Calculated properties

Within GGA-PBEsol, polar orthorhombic (Pca21) Hf$_{0.5}$Zr$_{0.5}$O$_{2}$ with Al on 6.25% of the cation sites and Ta on 6.25% of the cation sites (stress-free, one quasi-random Hf14Zr14Al2Ta2O64 cell, uniform polarization reversal with the polar and spacer layers swapping roles) (remark: not checked against measurements) is found to have an energy offset of the reversed-polarization state from the starting state, without dopant migration of 9.2 meV per formula unit and a P$_{s}$ along c (ΔP/2) of 49.1 μC cm⁻². The intrinsic stacking fault on (111) in CdTe (space group F-43m) (in a short supercell) was studied in r2SCAN meta-GGA (remark: this method missed its lab check on alloys), where its planar fault energy equals 9.0 mJ/m². Within r2SCAN+rVV10, TiO$_{2}$ (anatase, 8 f.u.) with Sc on 1 of the Ti sites and 1 Li in interstitial positions (lowest arrangement found, stress-free, space group P1, the ideal anatase cell's axes a ≤ b) (remark: not checked against measurements; functionals give different space groups; includes local shifts around the defects) is found to have a mean Ti polar displacement along the a axis of 0.010 Å, an avg. Ti polar shift ∥ b of 0.003 Å and a mean Ti polar displacement ⟨u$_{c}$⟩ of 0.003 Å. Within ωB97M-V//ωB97X-D3(BJ), gaseous Au(PF3) (name: (trifluorophosphine)gold) is found to have an Au 6s contribution to the orbital from which the electron is removed in vertical ionisation of 64 %, a P 3s contribution to the orbital from which the electron is removed in vertical ionisation of 16 %, a share of the vertical-ionization hole orbital not accounted for by the isolated atoms' occupied shells of 10 % and a r.m.s. radius of the orbital that loses an electron on vertical ionisation of 1.9 Å. Within optB88-vdW//r2SCAN+rVV10, H2O adsorbed on a full inhibitor layer of bis(dimethylamino)dimethylsilane (bound by SiMe2(NMe2)2 + H* → SiC4H12N* + C2H7N; 1.8 per nm²) on amorphous Al$_{2}$O$_{3}$ with 7.2×10¹⁴ OH/cm² (1.11 nm² cell) (remark: r2SCAN+rVV10 missed its lab check on layers' densities and losses; one patch of a glass that a learned potential made; the slab has a lower form) is found to have an energy change on adsorption of the intact molecule (negative if bound) of -0.77 eV. Within harmonic transition-state theory on r2SCAN+rVV10//rev-vdW-DF2, the CH$_{3}$C(O)O + O → CH$_{2}$C(O)O + OH reaction with all species adsorbed on Ir(111) (remark: the same calculation in rev-vdW-DF2 missed its lab check on barriers) is found to have a log10 of the forward rate constant in site⁻¹ s⁻¹ at 200 °C and unit coverages of -6.4, a log10 of the forward rate constant in site⁻¹ s⁻¹ at 300 °C and unit coverages of -3.2, a log10 of the forward rate constant in site⁻¹ s⁻¹ at 400 °C and unit coverages of -0.9 and a lg(k$_{rev}$/s⁻¹) at 300 °C, site-normalised, unit coverages of 2.4. Within transition-state theory on HSE06-D3(BJ)//r2SCAN+rVV10, MoO2Cl2 adsorbed on a full inhibitor layer of butanethiol (bound by BuSH + OH* → C4H9S* + H2O; 3.3 per nm²) on amorphous HfO$_{2}$ with 6.7×10¹⁴ OH/cm² (1.19 nm² cell) (remark: not checked against measurements; one patch of a glass that a learned potential made; with estimated vibrations) is found to have an Arrhenius activation energy of molecular desorption at 400 °C of 1.34 eV, a common logarithm of k$_{des}$ in s⁻¹ for the molecularly adsorbed species leaving intact at 250 °C of 5.0, a common logarithm of k$_{des}$ in s⁻¹ for the molecularly adsorbed species leaving intact at 400 °C of 7.9 and a common logarithm of k$_{des}$ in s⁻¹ for the molecularly adsorbed species leaving intact at 550 °C of 9.7. Within ωB97M-V//ωB97X-D3(BJ), the gas-phase dissociative ionization e⁻ + InMe(PH3) → In(PH3)⁺ + CH3 + 2 e⁻ (remark: not checked against measurements) is found to have a minimum energy thermochemically required for the reaction at 0 K of 7.49 eV. Within a collision-limit estimate on PBE0-D3(BJ), the gas-phase reaction Ru(vtms)(CO)4 → Ru(CO)4 + SiMe3(vinyl) (vtms: vinyltrimethylsilane) (remark: not checked against measurements) is found to have an upper-limit estimate of log10(k$_{∞}$ / s⁻¹) at T = 200 °C of 5.8, an upper-limit estimate of log10(k$_{∞}$ / s⁻¹) at T = 300 °C of 8.3 and an upper-limit estimate of log10(k$_{∞}$ / s⁻¹) at T = 400 °C of 10.1. the thermal ALD cycle MoO$_{2}$Cl$_{2}$ / purge / CO / purge for Mo on Mo(110) (doses: 10 Pa for 2 s then 100 Pa for 10 s, with 5 s purges) was studied in a mean-field microkinetic model on rev-vdW-DF2 (worse than guessing on published processes) (remark: this model missed its lab check; saturation is unsure, as dense layers rebuild the surface; no growth of Mo, with solid C favoured; that may be false, as this functional puts deposition too far uphill; not yet steady), where its net Mo atom uptake per ALD cycle at 300 °C equals 0.00 atoms/nm² and its net Mo atom uptake per ALD cycle at 400 °C equals 0.047 atoms/nm². Cu self-diffusion along the Σ3 (111)[1-10] symmetric tilt grain boundary in fcc Cu was studied in RPBE (remark: the same calculation in r2SCAN missed its lab check), where its activation enthalpy of diffusion in the [1$\bar{1}$0] direction, including any defect formation enthalpy equals 1.66 eV, its activation enthalpy of diffusion in the [11$\bar{2}$] direction, including any defect formation enthalpy equals 1.66 eV and its change in diffusion activation energy from bulk to boundary (direction of lowest activation energy) equals -0.03 eV. Within r2SCAN on r2SCAN+rVV10 geometries, an N atom (bonded to 3 F, and to Ru of the surface) of intact adsorbed NF3 on (2×2)-O_hcp/Ru(0001) at θ_O = 0.25 (coverage 0.99 per nm²) (remark: at best metastable, as a reacted form is lower) is found to have an atoms-in-molecules (AIM) charge on N in the ground state of 0.77 e, a Bader charge on N in the core-hole state, including the charge of the hole of 0.33 e and a core-hole-induced increase in the adsorbate's Bader electron count (overestimates CT) of 1.01. Within ωB97M-V//ωB97X-D3(BJ), gaseous RuFCl⁺ (quartet, cation of: chlorofluororuthenium) is found to have an E$_{el}$(S = 5/2) − E$_{el}$(S = 3/2) of 0.21 eV. An O atom (bonded to 3 Ti at 2.19 to 2.21 Å and 2 Zr at 2.32 to 2.39 Å; 3.0 Å from the defect's centre; 1.4 Å outside the electrode's outer plane that the polarization points away from) at C on O's site (1.4 Å outside the electrode's outer plane that the polarization points away from) in a stack of TiN(111)/o-Hf$_{0.5}$Zr$_{0.5}$O$_{2}$/TiN(111) heterostructure with extra O at an areal density of 5.6 nm⁻² was studied in LAK ΔSCF on r2SCAN geometries (remark: atoms' shifts narrowly missed their lab check; one small model of the interface; the oxide has a head-to-head domain wall; the oxide's binding energies are probably too high), where its binding energy of the oxygen 1s core level from the Fermi energy, calibrated using one experimental line equals 531.28 eV. ScPtP (space group Pnma) (r2SCAN structure, axes b < a < c) was studied in GGA-PBEsol, where its Fermi velocity averaged over the Fermi surface equals 3.78 ×10⁵ m/s. Within ωB97X-D3(BJ), gaseous SiH2(tBu) (name: (tert-butyl)dihydridosilicon) is found to have a central atom–ligand distance d(Si–H) of 1.495 Å, a central atom–ligand distance d(Si–C) of 1.896 Å, an angle between the Si–C and Si–H bonds of 111 ° and a θ_H-Si-H of 109 °. Within r2SCAN+rVV10, a shorted capacitor of tetragonal (P4mm) BaTiO3 (001) between Rh(001) electrodes (16 cation planes thick, ending in TiO2 below and BaO above, fcc Rh strained to fit the film, abrupt single-domain model, polarized toward the top interface, planes counted from the interface that the polarization points away from) (remark: not checked against measurements) is found to have an out-of-plane polar cation–anion displacement δ$_{z}$ in cation plane 1 of 0.09 Å, an out-of-plane polar cation–anion displacement δ$_{z}$ in cation plane 2 of 0.15 Å, an out-of-plane polar cation–anion displacement δ$_{z}$ in cation plane 3 of 0.15 Å, an out-of-plane polar cation–anion displacement δ$_{z}$ in cation plane 4 of 0.14 Å, an out-of-plane polar cation–anion displacement δ$_{z}$ in cation plane 5 of 0.15 Å and an out-of-plane polar cation–anion displacement δ$_{z}$ in cation plane 6 of 0.14 Å. SiHF3 adsorbed on Ni-terminated δ-Ni2Si(100) (axes b < a < c) was studied in RPBE//rev-vdW-DF2 (remark: the same calculation in rev-vdW-DF2 missed its lab check; some starts fell apart, so it may be short-lived), where its E$_{ads}$ (negative if bound) equals -0.42 eV and its formation energy w.r.t. HF(g) + SiH$_{4}$(g) + H$_{2}$(g) equals -3.94 eV. Within RPBE//rev-vdW-DF2, the acac* → CH$_{3}$C(O)CHC(CH$_{2}$)O* + H* step on the Ni/Si-terminated (111) facet of NiSi (acac: acetylacetonate) (remark: not checked against measurements) is found to have a reaction energy E$_{rxn}$, non-interacting separate adsorbates of -0.14 eV. Within PBE0-D3(BJ), gaseous RhCl3 (remark: a ground state's spin is unsure) is found to have a singlet–triplet splitting, E$_{T}$ − E$_{S}$ of -13.1 kJ mol⁻¹ and an energy of the quintet relative to the singlet of 15.6 kJ/mol. Within r2SCAN-D4//PBE0-D3(BJ), the gas-phase reaction FeCpEt(CO)2 → FeCpEt(CO) + CO (remark: this method missed its lab check; a ground state's spin is unsure) is found to have a bond dissociation energy at 298 K (as an enthalpy) of 159.6 kJ mol⁻¹. Within r2SCAN meta-GGA, charge-compensated Gd-doped tetragonal ZrO$_{2}$ (P42/nmc) with Gd on 6.25% of cation sites and vacancies on 1.56% of O sites (stress-free, one quasi-random Zr30Gd2O63 cell) (remark: not checked against measurements) is found to have a tr(ε$_{∞}$)/3 of 5.02. Within ωB97X-D3(BJ), gaseous P(OH)2⁻ (triplet, in loosely held pieces, anion of: dihydroxophosphorus) (remark: a ground state's spin is unsure) is found to have a stockholder (Hirshfeld) charge on P of -0.41 e and a Hirshfeld spin on P of 1.57. An O atom (bonded to 2 In and 2 Ga; to 2 In and 1 Ga without the defect; 3.99 Å from the defect) at interstitial H (charge -1; as a hydroxyl; nearest metals Ga at 2.5 Å, In at 2.6 Å, Ga at 2.7 Å, In at 2.7 Å and In at 3.5 Å) in indium gallium oxide (amorphous, 1 In per 2 Ga) was studied in r2SCAN meta-GGA (remark: not checked against measurements; a learned potential made the glass; metals trap two of the electrons, and in HSE06 such forms are almost never as stable as charge +1; includes a lasting rearrangement of the glass; without the cell's charged background, about 0.2 eV higher per unit of positive charge; with the core hole its sign may differ), where its O 1s BE shift (initial state only) vs. mean O BE of the defect-free film equals -0.28 eV and its initial-state O 1s core-level shift (CLS) from the same atom's binding energy in the pristine structure equals 0.83 eV. Within scalar-relativistic MP2, an isolated system of one neutral xenon atom and one neutral hafnium atom (lowest electronic state found, relative to the separate atoms) (remark: not checked against measurements; lacks spin-orbit coupling, which matters here) is found to have an interaction energy at a separation of 1.2 Å of 138.6 eV, an interaction energy at a separation of 1.3 Å of 95.98 eV, an interaction energy at a separation of 1.4 Å of 66.92 eV, an interaction energy at a separation of 1.5 Å of 46.34 eV, an interaction energy at a separation of 1.6 Å of 32.38 eV and an interaction energy at a separation of 1.8 Å of 16.14 eV. Within scalar-relativistic r2SCAN, an isolated system of one neutral lutetium atom and one neutral tungsten atom (lowest electronic state found, the interaction energy over the bare nuclei's repulsion) (remark: not checked against measurements; lacks spin-orbit coupling, which matters here) is found to have a V(r)/[Z₁Z₂e²/(4πε₀r)] at a separation of 1.1 Å of 0.00223, a V(r)/[Z₁Z₂e²/(4πε₀r)] at a separation of 1.2 Å of 0.00148, a V(r)/[Z₁Z₂e²/(4πε₀r)] at a separation of 1.3 Å of 0.000982, a V(r)/[Z₁Z₂e²/(4πε₀r)] at a separation of 1.4 Å of 0.000639, a V(r)/[Z₁Z₂e²/(4πε₀r)] at a separation of 1.5 Å of 0.000405 and a V(r)/[Z₁Z₂e²/(4πε₀r)] at a separation of 1.6 Å of 0.000249. Within LAK on r2SCAN geometries, an O atom (bonded to 2 In and 1 Ga; 3.04 Å from the defect) at an O vacancy holding one H (charge -1; as H on metal; the missing O was bonded to 2 In and 1 Ga; nearest metals In at 1.6 Å, In at 2.0 Å, In at 2.9 Å, In at 3.5 Å and Ga at 3.5 Å) in a-InGaZnO$_{4}$ (low density, 5.24 g/cc) (remark: such values missed their lab check; a learned potential made the glass; metals trap two of the electrons, and in HSE06 such forms are almost never as stable as charge +1) is found to have a ¹⁷O QCC (C_Q) of 3.41 MHz. gaseous Mo(PMe3)2 (name: bis(trimethylphosphine)molybdenum) was studied in binary-encounter-Bethe (BEB) theory on Hartree-Fock orbitals with an ωB97M-V threshold (remark: not checked against measurements; Hartree-Fock's electronic state may differ from DFT's), where its total electron impact ionisation cross-section at 8 eV equals 4.05 Å², its total electron impact ionisation cross-section at 10 eV equals 5.76 Å², its total electron impact ionisation cross-section at 12 eV equals 7.60 Å², its total electron impact ionisation cross-section at 15 eV equals 10.6 Å², its total electron impact ionisation cross-section at 20 eV equals 16.9 Å² and its total electron impact ionisation cross-section at 30 eV equals 25.6 Å². Within PBE0-D3(BJ) on r2SCAN+rVV10 geometries, the reaction Si-O + HF → Si-F + H-O of one molecule with one Si-O bond in amorphous MgSiO$_{3}$ network (at one 1.61 Å bond picked as typical, with the attacked Si bonded to 4 O, and the leaving O to 2 Si and 1 Mg at angles of 126° and 130° to the bond) (remark: the same calculation in r2SCAN+rVV10 missed its lab check on reaction energies; a learned potential made the glass; other bonds change too; the search is unsure in glasses with a metal; the attacked bond doesn't fully break) is found to have a ΔE$_{rxn}$ (vs. free molecule + empty glass, negative = favourable) of 0.17 eV. the gas-phase dissociative ionization e⁻ + GaCpMe → GaMe + Cp⁺ + 2 e⁻ was studied in CCSD(T)//ωB97X-D3(BJ) (remark: not checked against measurements), where its minimum energy thermochemically required for the reaction at 0 K equals 9.63 eV. Within r2SCAN meta-GGA, a Cu dopant on a W site in W$_{2}$C (space group P$\bar{3}$1m) (rich limits set by the pure elements or spontaneous vacancies, ignoring other compounds) (remark: not checked against measurements) is found to have a defect formation energy of dissolved Cu, W-rich chemical potentials, bulk Cu reference of 1.08 eV and a defect formation energy of dissolved Cu, C-rich chemical potentials, bulk Cu reference of 1.04 eV. Within r2SCAN+rVV10, anion-doped polar o-Hf$_{0.5}$Zr$_{0.5}$O$_{2}$ with 6.25% of the anion sites occupied by N and 3.12% of the O sites vacant as charge compensation (stress-free, one quasi-random Hf16Zr16O58N4 cell, single domain, axis 1 the long one and 3 along the polarization as counted from fluorite) is found to have a clamped-ion elastic stiffness constant c33 of 456 GPa.